When orthorhombic Zr2FeSi in Amm2 is calculated with r²SCAN, the EFG V_zz (Fe) is 4.58 ×10²¹ V/m², the Fe quadrupolar asymmetry parameter η_Q is 0.80, the EFG V_zz (Si) is 0.76 ×10²¹ V/m² and the Si quadrupolar asymmetry parameter η_Q is 0.50.